First-principles data

Calculations on Mo_Al in alpha-aluminium oxide (charge -1, spin 1, about C3 symmetry, nucleus: Mo with 6 O at 2.10 to 2.12 Å, part of the defect and with the most spin) with HSE06 (remark: transition-metal guests' couplings missed their lab check; the orbital term is left out, and may be large) yield a ⁹⁵Mo hyperfine A-tensor eigenvalue with the smallest absolute value of 83.8 MHz, a principal value of A(⁹⁵Mo) second largest in magnitude of 83.8 MHz, a principal value of A(⁹⁵Mo) largest in magnitude of 128 MHz and a ⁹⁵Mo isotropic HFCC due to spin polarization of the core electrons of 15.4 MHz.